Simulation summary

According to OFR2, rhombohedral SnB2VO6 (R-3) (uniaxial strain ∥ [0001]: -2.4%, transverse dimensions constant) has a largest spin moment on one atom of 1.002 μB.